compound, symmetry, system, functional, remark, result
Ni2PdPt2Co3, Pmmm, -, r2SCAN meta-GGA, -, theoretical band gap E_g 0.00 eV
IrTi3N, Pm-3m, -, r²SCAN-L, -, average volume per atom 13.5 A^3/atom
Lu6O3N2, C2/m, ε_biax = +0.75% in the (100) plane, PET-MAD-S 1.6 (machine-learned potential), -, average volume per atom 14.7 A^3/atom
GaV2Ge, P63/mmc, -, DFT (PBEsol), -, ΔE_f 0.07 eV per atom
CBrN, Pmmn, -, G0W0+BSE, -, binding energy of the first direct exciton 2.537 eV; index of refraction at 589 nm (excitons included) 1.654
AlCrAc2O6, P4/mmm, -, CHGNet 0.3.0 (machine-learned potential), not the ground state, compression modulus 177 GPa
Cu2Ni3Sn2, Cm, +4.5% shear strain between [100] and [010], DFT-LDA, -, DOS within ~0.2 eV of E_F 0.638 states/eV per atom
Ni11Ir, P-62m, -, DFT (PBEsol), -, DOS within ~0.4 eV of E_F 1.535 states/eV per atom; spin polarisation near the Fermi level -60.19 %; highest spin moment of any atom 0.733 Bohr magnetons
AlBa3O4F, I4/mcm, cell parameters taken from Sr3AlO4F, r2SCAN meta-GGA, doubtful, harmonic average of the effective mass of holes over crystal directions 2.095 m_e
CoNiCaC2, I-4m2, -, DFT (PBEsol), -, average volume per atom 11.3 A^3/atom
CuNb7, I4/mmm, -, r2SCAN meta-GGA, -, average volume per atom 17.3 A^3/atom
LaFe4Al8, I4/mmm, at 5 GPa, DFT (PBEsol), -, compression modulus 145 GPa
Au9AgIn2, I4/mmm, I4/mmm order with 56% unlike pairs, DFT (PBEsol), -, DOS within ~0.4 eV of E_F 0.328 states/eV per atom; energy per atom referenced to the P4/mmm atomic arrangement -2.577 meV/atom
Ca2PdCuP2, P-6m2, -, M06-SX, -, theoretical band gap E_g 0.00 eV
Ga7InTe2Se6, P3m1, -, HSE06+D3(BJ), doubtful: it includes the strain energy of another functional's geometry, ΔE_f -0.55 eV per atom
SnPd2Ag3, C2, pressure: 10 GPa, HSE06 hybrid DFT, -, average volume per atom 16.0 A^3/atom